First-principles data

Y8(CN2)3N6 (P21/m), (101) surface
functional: r2SCAN
r2SCAN energy change on adsorption of CH4 without dissociation: -0.20 eV

Be2NiAl2GeO8 (Pmc2_1, no. 26), (110) surface plane
functional: r2SCAN+U
specific surface energy: 1.97 J m-2